Calculated properties

- amorphous-SiO2/mostly crystalline HfO2 interface with a layer of gallium oxide: r2SCAN meta-GGA (remark: a learned potential made the glass) V_th shift 0.137 V, increase in stack thickness 2.053 Å, formation energy per cation from the crystalline oxide 0.316 eV
- C2/m TaSb2(20-1)/R-3c Ga2O3(01-12) stack: r2SCAN+rVV10 (remark: this method failed a lab check: work of separation) work of separation 0.89 J/m2
- P-3m1 SrMg2N2(0001)/Fd-3m ZnRh2O4(111) stack: r2SCAN+rVV10 work of separation 2.53 J/m2, shortest interatomic distance across the interface 2.01 Å, interface dipole Δ -0.24 eV
- R-3m Ca2Pt3O8(0001)/4H SiC(0001)A stack: r2SCAN+rVV10 work of separation 3.79 J/m2, shortest interatomic distance across the interface 1.65 Å, interface dipole Δ -1.99 eV